Simulation summary

r²SCAN run on Ta3WCu4Al4 (space group Cm) finished: length of lattice vector a = 8.460 Å, b = 5.002 Å, c = 7.989 Å
r²SCAN run on chalcopyrite CuBSe2 (space group I-42d), Te-for-Cu substitution (TeCu), 1/10 substitution finished: length of lattice vector a = 5.409 Å, c = 9.559 Å, average bond length at the dopant site (4 nearest neighbors) = 2.733 Å, relative change in volume per atom = 3.437 %
r²SCAN run on Al3NPAs (space group P1), O-for-N substitution (ON) (site 2 of 2), 1/4 substitution finished: length of lattice vector a = 3.872 Å, b = 5.952 Å, c = 9.540 Å, average bond length at the dopant site (4 nearest neighbors) = 2.190 Å, relative change in volume per atom = 4.388 %
HSE run on Ba2ZnAsSb (space group P2_1/m) finished: length of lattice vector a = 7.944 Å, b = 4.635 Å, c = 10.06 Å, crystallographic density D_x = 5.024 g/cm3, mean nearest-neighbour distance = 2.765 Å, lattice angle β of the conventional cell = 106.7 degrees
r²SCAN run on Hf3Nb4C2N5 (space group Cm) finished: length of lattice vector a = 13.94 Å, b = 3.158 Å, c = 7.851 Å
r²SCAN run on Ni3N (space group P6322), S substituting for N, 25% S finished: length of lattice vector a = 4.693 Å, c = 4.286 Å, average bond length at the dopant site (6 nearest neighbors) = 2.092 Å, relative change in volume per atom = 6.460 %
r²SCAN run on Nb7Pt (space group R-3m), Pd-for-Pt substitution (PdPt), 1/4 substitution finished: length of lattice vector a = 9.323 Å, c = 11.19 Å, average bond length at the dopant site (14 nearest neighbors) = 3.034 Å, relative change in volume per atom = 0.053 %
r²SCAN run on YAlN2 (space group P-4m2), Cd-for-Al substitution (CdAl), 1/8 substitution finished: length of lattice vector a = 3.459 Å, c = 4.793 Å, average bond length at the dopant site (4 nearest neighbors) = 2.340 Å, relative change in volume per atom = 2.408 %
r²SCAN run on Sc3As2Te (space group P6_3/mmc), P-for-Te substitution (PTe), 1/8 substitution finished: length of lattice vector a = 3.942 Å, c = 19.44 Å, average bond length at the dopant site (6 nearest neighbors) = 2.787 Å, relative change in volume per atom = -1.084 %
r²SCAN run on Mn3Co2Pt3Ni4 (space group P4mm), Ag-for-Ni substitution (AgNi) (next to 4 Mn, 4 Ni and 4 Pt), 12.5% Ag-doped finished: length of lattice vector a = 3.786 Å, c = 10.89 Å, average bond length at the dopant site (12 nearest neighbors) = 2.683 Å, relative change in volume per atom = 2.033 %
r²SCAN run on TiNbGaC (space group P-3m1) finished: length of lattice vector a = 3.101 Å, c = 13.51 Å
r²SCAN run on Mg3Y4Ir (space group P4/mmm), Sc substituting for Y (14-fold site), 1 in 16 finished: length of lattice vector a = 3.593 Å, c = 15.64 Å, average bond length at the dopant site (14 nearest neighbors) = 3.433 Å, relative change in volume per atom = -0.900 %